Calculated properties

At the DFT (LDA) level, Ti₂Cl₃I₃ (space group Amm2, No. 38) shows a maximum spin magnetic moment on a single atom of 0.086 μ_B.

At the DFT-PBE level, Na2Te (space group Fm-3m) (+2.4% uniaxial strain along [111]) shows a wavenumber of the lowest-lying optical phonon at the Brillouin zone centre (negative if imaginary) of 119.1 1/cm and an orientationally averaged electronic relative permittivity εr,∞ of 4.331.

According to DFT (LDA), Al₂SbBi (space group P4mm, No. 99) has a near-Fermi-level density of states (DOS, window half-width ≈ 0.2 eV) of 0.198 states/eV per atom.

At the DFT-PBE level, RbSbF₆ (space group R3̄, No. 148) (using the CsSbF₆ cell parameters) shows a wavenumber of the lowest-lying optical phonon at the Brillouin zone centre (negative if imaginary) of 25.34 1/cm.

According to PBE+D3, InGaSe₂ (space group P6̄m2, No. 187) has a ΔHf of -0.6 eV/atom.

At the DFT-PBE level, Na₂TaNbO₆ (space group R3̄, No. 148) (-3% [0001] uniaxial strain, lateral dimensions fixed) (remark: doubtful) shows an electron effective mass m* of 0.52 m_e.

According to vdW-DF-cx, Hf₂CN (space group R3̄m, No. 166) (+2% [0001] uniaxial strain) has a near-Fermi-level density of states (DOS, window half-width ≈ 0.2 eV) of 0.226 states/eV per atom and an average vF of 9.140 10⁵ m/s.

According to DFT-PBEsol, a two-dimensional structure of PbCl₂ has a hole effective mass (harmonic mean over directions) of 1.839 m_e and an average in-plane Young's modulus Y2D of 15.51 N/m.